Task: estimate the DFT (PBEsol) result for chalcopyrite ZnGeP2 ((110)-plane biaxial strain: +1%, cell clamped out of plane) (remark: doubtful).
Answer: one-third of the trace of the high-frequency dielectric tensor 12.50 and isotropically averaged refractive index n(λ → ∞) 3.535
Experiment gives unstrained ZnGeP2 (chalcopyrite, I-42d) an electronic permittivity of 10.07 and a refractive index of 3.1 (mid-infrared).

Task: estimate the DFT (PBEsol) result for Zn4As2IBr [I-4] (+0.8% biaxial strain in the (100) plane) (remark: doubtful).
Answer: one-third of the trace of the high-frequency dielectric tensor 7.885 and isotropically averaged refractive index n(λ → ∞) 2.808

Q: What does r2SCAN+D4 give for two-layer pseudowollastonite (CaSiO3)?
A: The one-third of the trace of the high-frequency dielectric tensor is 2.717 and the isotropically averaged refractive index n(λ → ∞) is 1.648.
Measurements on CaSiO3 (C2/c) find a refractive index of 1.611 (pseudowollastonite, at 589 nm).

Task: estimate the DFT (PBEsol) result for CaYAgTe3 [Cmcm, orthorhombic] (remark: doubtful).
Answer: one-third of the trace of the high-frequency dielectric tensor 10.66 and isotropically averaged refractive index n(λ → ∞) 3.265

Q: What does AK13 give for K2NiF4-type Rb2ZnF4?
A: The one-third of the trace of the high-frequency dielectric tensor is 2.043, the isotropically averaged refractive index n(λ → ∞) is 1.429 and the extraordinary minus ordinary refractive index is -0.007.

Task: estimate the DFT (PBEsol) result for FrICl2 [R-3m].
Answer: one-third of the trace of the high-frequency dielectric tensor 3.612, isotropically averaged refractive index n(λ → ∞) 1.900 and extraordinary minus ordinary refractive index 0.472

Q: What does DFT (PBEsol) give for SnSi4C5 [Imm2] (remark: doubtful)?
A: The one-third of the trace of the high-frequency dielectric tensor is 7.736, the isotropic average of the lattice thermal conductivity tensor at room temperature is 123.8 W m⁻¹ K⁻¹, the mean κ_lat of the monoisotopic crystal at room temperature is 145.9 W m⁻¹ K⁻¹ and the isotropically averaged refractive index n(λ → ∞) is 2.781.

Q: What does r2SCAN+D3(BJ)-ATM give for Sc2S3 [P21/m, monoclinic]?
A: The one-third of the trace of the high-frequency dielectric tensor is 6.702 and the isotropically averaged refractive index n(λ → ∞) is 2.589.

Q: What does DFT (PBEsol) give for PbZn3Te4 [R3m, rhombohedral] (remark: doubtful)?
A: The one-third of the trace of the high-frequency dielectric tensor is 9.958 and the isotropically averaged refractive index n(λ → ∞) is 3.156.

Q: What does DFT (PBEsol) give for rh-In2O3 ((11-20)-plane biaxial strain: +1.5%, cell clamped out of plane) (remark: doubtful)?
A: The one-third of the trace of the high-frequency dielectric tensor is 5.349 and the isotropically averaged refractive index n(λ → ∞) is 2.313.
When unstrained In2O3 (Ia-3) is measured, the electronic permittivity is 3.95 and the refractive index is 1.95 (at 1250 nm).

Task: estimate the r2SCAN meta-GGA result for CsRbK4Te2H2 [I4/mmm, tetragonal] (-4.5% [110] uniaxial strain, lateral dimensions fixed).
Answer: one-third of the trace of the high-frequency dielectric tensor 3.675 and isotropically averaged refractive index n(λ → ∞) 1.917

Task: estimate the DFT (PBEsol) result for CsIrSe2 [R-3m, rhombohedral] (remark: doubtful).
Answer: one-third of the trace of the high-frequency dielectric tensor 11.28 and isotropically averaged refractive index n(λ → ∞) 3.359

Task: estimate the r2SCAN meta-GGA result for Cs2SnBrCl3I2 [Fmm2, orthorhombic].
Answer: one-third of the trace of the high-frequency dielectric tensor 3.239 and isotropically averaged refractive index n(λ → ∞) 1.800

Task: estimate the r2SCAN+D4 result for SiO2 [C2] (+1.5% uniaxial strain along [100]).
Answer: one-third of the trace of the high-frequency dielectric tensor 1.974 and isotropically averaged refractive index n(λ → ∞) 1.405
In the lab, unstrained SiO2 (amorphous) shows an electronic permittivity of 2.098 (extrapolated from visible refractive index, refractive index dispersion). In the lab, unstrained SiO2 (quartz) shows a refractive index of 1.544 (white light).

Task: estimate the DFT (PBEsol) result for CaHgZn2Te4 [I-4, tetragonal] (remark: doubtful).
Answer: one-third of the trace of the high-frequency dielectric tensor 8.957, isotropic average of the lattice thermal conductivity tensor at room temperature 0.604 W m⁻¹ K⁻¹, phonon thermal conductivity κph in the plane normal to c at room temperature 0.665 W m⁻¹ K⁻¹, c-axis lattice thermal conductivity at room temperature 0.483 W m⁻¹ K⁻¹, mean κ_lat of the monoisotopic crystal at room temperature 0.606 W m⁻¹ K⁻¹ and isotropically averaged refractive index n(λ → ∞) 2.993

Q: What does r2SCAN meta-GGA give for K2MgI4 [I4/mmm, tetragonal]?
A: The one-third of the trace of the high-frequency dielectric tensor is 3.131, the isotropically averaged refractive index n(λ → ∞) is 1.769 and the extraordinary minus ordinary refractive index is -0.026.

Task: estimate the DFT (PBEsol) result for Mg6S3OSe2 [P1, triclinic].
Answer: one-third of the trace of the high-frequency dielectric tensor 4.501 and isotropically averaged refractive index n(λ → ∞) 2.122

Q: What does r2SCAN meta-GGA give for MgCdS2 [P1, triclinic]?
A: The one-third of the trace of the high-frequency dielectric tensor is 4.764 and the isotropically averaged refractive index n(λ → ∞) is 2.183.

Task: estimate the r2SCAN meta-GGA result for SrMgO2 [P4/nmm, tetragonal].
Answer: one-third of the trace of the high-frequency dielectric tensor 3.360, isotropically averaged refractive index n(λ → ∞) 1.833 and extraordinary minus ordinary refractive index 0.058

Task: estimate the r2SCAN meta-GGA result for cubic CaIn2S4.
Answer: one-third of the trace of the high-frequency dielectric tensor 5.417, isotropically averaged refractive index n(λ → ∞) 2.328 and extraordinary minus ordinary refractive index 0.000

Q: What does DFT (PBEsol) give for Cs2Pb2BrCl5 [Cm]?
A: The one-third of the trace of the high-frequency dielectric tensor is 3.701 and the isotropically averaged refractive index n(λ → ∞) is 1.924.

Q: What does r2SCAN meta-GGA give for Cs4SiGeS6 [Cm, monoclinic]?
A: The one-third of the trace of the high-frequency dielectric tensor is 3.338 and the isotropically averaged refractive index n(λ → ∞) is 1.827.

Q: What does EV93 give for YAuSe2 [R-3m]?
A: The one-third of the trace of the high-frequency dielectric tensor is 6.133, the isotropically averaged refractive index n(λ → ∞) is 2.477 and the extraordinary minus ordinary refractive index is 0.478.

Task: estimate the DFT (PBEsol) result for Fr2CdH4 [I4/mmm].
Answer: one-third of the trace of the high-frequency dielectric tensor 5.274, isotropically averaged refractive index n(λ → ∞) 2.296 and extraordinary minus ordinary refractive index -0.239